Computed values

CsGaCdCl6 (P312) | MACE-MPA-0 (machine-learned potential) | lowest zone-center optical phonon frequency (negative if imaginary) 43.31 1/cm
C2H6Cd (P21/c), at 2 GPa | rVV10 | lowest zone-center optical phonon frequency (negative if imaginary) 35.55 1/cm
C$_7$H$_6$N$_4$S (P$\bar{1}$, No. 2), under 1.5 GPa | r²SCAN+D3(BJ) | lowest zone-center optical phonon frequency (negative if imaginary) 62.24 1/cm
Ru$_4$PdGa$_5$ (P4/mmm, No. 123) | HSE06 hybrid DFT | lowest zone-center optical phonon frequency (negative if imaginary) 59.99 1/cm
Mg$_2$CdZn$_2$Se$_5$ (I$\bar{4}$m2, No. 119) | WC | lowest zone-center optical phonon frequency (negative if imaginary) 31.28 1/cm
FePt$_4$Ni$_4$ (I4/mmm, No. 139) | MACE-MPA-0 (machine-learned potential) | lowest zone-center optical phonon frequency (negative if imaginary) 86.93 1/cm
Ta8Ru3In (P4/mmm) | HSE06 hybrid DFT | lowest zone-center optical phonon frequency (negative if imaginary) 43.11 1/cm
Li2MnCl4 (I-42m) | DFT (PBEsol) | lowest zone-center optical phonon frequency (negative if imaginary) 74.81 1/cm
chalcopyrite lithium indium disulfide | PET-OMat-S (machine-learned potential) | lowest zone-center optical phonon frequency (negative if imaginary) 88.43 1/cm
KBe$_4$As$_3$ (P4/mmm, No. 123) | BEEF-vdW | lowest zone-center optical phonon frequency (negative if imaginary) 64.15 1/cm
CeCuPb (P6$_3$/mmc, No. 194) | SevenNet-0 (machine-learned potential) | lowest zone-center optical phonon frequency (negative if imaginary) -58.48 1/cm
Rb2NaFeH6 (P-3m1) | SevenNet-0 (machine-learned potential) | lowest zone-center optical phonon frequency (negative if imaginary) 53.14 1/cm
CaLa$_2$RhO$_6$ (R$\bar{3}$, No. 148) | r2SCAN meta-GGA | lowest zone-center optical phonon frequency (negative if imaginary) -971.3 1/cm
Sn4Ta4TeSe3 (I4mm) | rVV10 | lowest zone-center optical phonon frequency (negative if imaginary) 47.20 1/cm
MgYRh$_2$Si$_2$ (P$\bar{3}$m1, No. 164) | DFT (PBEsol) | lowest zone-center optical phonon frequency (negative if imaginary) 131.9 1/cm
Sr5Cu (P4/mmm) | DFT (PBEsol) | lowest zone-center optical phonon frequency (negative if imaginary) 36.29 1/cm
Fe2Rh3Ge (P-3m1) | SevenNet-l3i5 (machine-learned potential) | lowest zone-center optical phonon frequency (negative if imaginary) 40.94 1/cm
Ti$_2$Ru$_2$CoCuAl$_2$ (P$\bar{4}$m2, No. 115) | DFT (PBEsol) | lowest zone-center optical phonon frequency (negative if imaginary) 144.1 1/cm
ScPb$_2$TaO$_6$ (P4/mmm, No. 123) | PET-OMat-S (machine-learned potential) | lowest zone-center optical phonon frequency (negative if imaginary) -143.7 1/cm
Mo$_2$IrCo (P4/mmm, No. 123) | DFT (PBEsol) | lowest zone-center optical phonon frequency (negative if imaginary) 144.3 1/cm
double perovskite barium manganese tungstate | LDA+U (remark: not the ground state) | lowest zone-center optical phonon frequency (negative if imaginary) 75.20 1/cm
TaRu$_5$Si$_4$ (P4/mmm, No. 123) | MACE-MPA-0 (machine-learned potential) | lowest zone-center optical phonon frequency (negative if imaginary) 53.76 1/cm
NiVSb$_2$ (P6$_3$/mmc, No. 194) | MACE-MPA-0 (machine-learned potential) | lowest zone-center optical phonon frequency (negative if imaginary) 63.28 1/cm
Na$_4$Ga$_3$Ge (Pmm2, No. 25) | SevenNet-0 (machine-learned potential) | lowest zone-center optical phonon frequency (negative if imaginary) 27.02 1/cm
Sn4Zn4SeSTe6 (P-1) | PET-MAD-S 1.6 (machine-learned potential) | lowest zone-center optical phonon frequency (negative if imaginary) -75.63 1/cm
Zn$_3$HfRh$_8$ (P3m1, No. 156) | DFT (PBEsol) | lowest zone-center optical phonon frequency (negative if imaginary) -73.82 1/cm
LaAu2GaO4 (C2/m) | SevenNet-l3i5 (machine-learned potential) | lowest zone-center optical phonon frequency (negative if imaginary) -26.02 1/cm
PtMoS$_4$ (C2/m, No. 12) | rev-vdW-DF2 | lowest zone-center optical phonon frequency (negative if imaginary) -79.21 1/cm
PbB$_2$ZrO$_6$ (R$\bar{3}$, No. 148) | MACE-MPA-0 (machine-learned potential) | lowest zone-center optical phonon frequency (negative if imaginary) 68.68 1/cm
BaZrGeO$_5$ (C2/c, No. 15) | rigid-ion Morse (force field) | lowest zone-center optical phonon frequency (negative if imaginary) 33.63 1/cm
La$_3$Pb$_7$ (Cmmm, No. 65) | DFT (PBEsol) | lowest zone-center optical phonon frequency (negative if imaginary) 30.02 1/cm
MgLa$_3$N (Pmmm, No. 47) | DFT (PBEsol) | lowest zone-center optical phonon frequency (negative if imaginary) 68.36 1/cm